First-principles data

## Ca3YMn3O3(BO3)4 [#6]
r2SCAN+U results
electrons per atom (filled shells, O 2p): 5.1
band centre from the valence band top (filled shells, O 2p): -3.88 eV

## YZrRhIr [#99]
r²SCAN results
states at the Fermi level per eV per atom of its element (Y 4d): 0.55
states at the Fermi level per eV per atom of its element (Zr 4d): 0.65
states at the Fermi level per eV per atom of its element (Rh 4d): 0.54
states at the Fermi level per eV per atom of its element (Ir 5d): 0.69

## CaRuIrGe2 [#119]
r²SCAN results
reflectance (450 nm): 39 %
reflectance (550 nm): 44 %
reflectance (633 nm): 48 %
reflectance (650 nm): 48 %

## HfRuGe [#189]
r²SCAN results
formation energy: -0.79 eV/atom